Calculated properties

Sb substituting for Se in Cd3SeTe2 (Cm) (1 in 5) was studied in GGA-PBE (remark: doubtful), where its total magnetization of the cell equals 0.217 Bohr magnetons and its largest local spin magnetic moment μ$_{spin}$ equals 0.032 Bohr magnetons.
Within PW91, P at the Se position in ordered MgSe$_{0.25}$Te$_{0.75}$ (P$\bar{4}$m2, No. 115) (1 in 4) is found to have a total magnetization of the cell of 1 Bohr magnetons and a largest local spin magnetic moment μ$_{spin}$ of 0.232 Bohr magnetons.